Simulation summary

| Compound | System | Theory | Remark | Stable charge with the Fermi level at the VBM of Si [e] | Stable charge with the Fermi level at the CBM of Si [e] |
|---|---|---|---|---|---|
| near-interface V_Si in the Si(001)/SiO₂ system, interface model 3 | Δz = 3.4 Å into Si from interface 1, site with coordination 4 (all Si) | hybrid DFT (HSE06) | one site in one model; shallow levels aren't counted; a nearby site is lower; a lower state of another sort isn't counted; includes a wider rearrangement of the stack | 0.00 | -1 |
| Si vacancy near the interface in a HfO₂/SiO₂/Si(001) stack | distance from interface 1 3.0 Å, within Si, upper (001) face adjoining SiO₂ | hybrid DFT (HSE06) | one site in one model; shallow levels aren't counted; a nearby site is lower; a lower state of another sort isn't counted | 1 | -2 |
| near-interfacial V_N (O added) in Si₃N₄/Si(001) | within non-crystalline Si₃N₄, 2.1 Å from interface no. 1 | DFT (r2SCAN) | one site in one model; shallow levels aren't counted; includes a wider rearrangement of the stack; the defect moves or rebonds away from this site | 1 | -1 |